First-principles data

1. Nd3AgSiS7 (P63), T/K = 300: r2SCAN median speed of heat-carrying phonons along the lowest-κ direction 1.6 km s⁻¹, median lifetime of phonons carrying heat along the worst-conducting direction 16 ps
2. TaOBr2Cl (C2/m), T/K = 300: r²SCAN+rVV10 median group velocity v_g of the heat carriers in the direction of maximum thermal conductivity 4.4 km s⁻¹, median phonon scattering time for heat-carrying modes in the direction of best heat conduction 2.5 ps
3. SrCuCr2O8 (P-1), T/K = 300: r2SCAN median group velocity v_g of the heat carriers in the direction of maximum thermal conductivity 1.8 km s⁻¹, median phonon scattering time for heat-carrying modes in the direction of best heat conduction 1.1 ps
4. PtSnSe4 (C2/m), T/K = 600: r²SCAN+rVV10 median speed of heat-carrying phonons along the lowest-κ direction 1.1 km s⁻¹, median lifetime of phonons carrying heat along the worst-conducting direction 44 ps
5. KBe2(BO3)F2 (R32), at 300 K: r2SCAN median speed of heat-carrying phonons along the lowest-κ direction 1.7 km s⁻¹, median lifetime of phonons carrying heat along the worst-conducting direction 2.0 ps
6. BaGe(AsO4)2 (C2/m), at 300 K: r2SCAN median group velocity v_g of the heat carriers in the direction of maximum thermal conductivity 2.3 km s⁻¹, median phonon scattering time for heat-carrying modes in the direction of best heat conduction 1.3 ps
7. LaOI (P4/nmm), at 300 K: r²SCAN+rVV10 median group velocity v_g of the heat carriers in the direction of maximum thermal conductivity 1.8 km s⁻¹, median phonon scattering time for heat-carrying modes in the direction of best heat conduction 16 ps
8. Nb2NiSe2S4 (C2/m), T/K = 300: r²SCAN+rVV10 median speed of heat-carrying phonons along the lowest-κ direction 1.2 km s⁻¹, median lifetime of phonons carrying heat along the worst-conducting direction 57 ps